DFT results

Calculations on Cl3F (space group Cmc21, no. 36) (at p = 2 GPa) with PBEsol+D3 (remark: without LO-TO splitting) yield a highest zone-center phonon of 488 cm⁻¹. Calculations on SnGe5N8 (space group F-43m) (+0.8% biaxial strain in the (001) plane) with DFT (PBEsol) yield an energy relative to the unstrained cell of 1.352 meV/atom and a mean in-plane stress, positive in tension of 2.546 GPa. With DFT (PBEsol), we obtain for Ir3In2Al (space group P4/mmm, no. 123) a lowest optical phonon at the zone centre (negative if imaginary) of 63.02 cm⁻¹. Calculations on Ga2AlAsSb2 (space group P3m1, no. 156) (+1.5% [0001] uniaxial strain) with HSE06 hybrid DFT yield a volume of 27 Å³ per atom. Calculations on monoclinic gallium(III) sulfide (space group Cc, no. 9) (-0.5% [010] uniaxial strain) with HSE06 hybrid DFT yield a calculated band gap of 2.9 eV. Measurements on unstrained Ga2S3 (Cc) find a band gap of 2.8 eV. With MGGAC, we obtain for Rb2Li2SSe (space group P4mm) (on the lattice of K2Li2SSe) a calculated smallest direct gap of 4.002 eV. Calculations on TiTaC2 (space group P4mm) with optB88-vdW (remark: doubtful: it includes the strain energy of another functional's geometry) yield a formation energy of -0.9 eV per atom. With rVV10, we obtain for PbSiTe3 (space group P-31m) a volume of 34 Å³ per atom.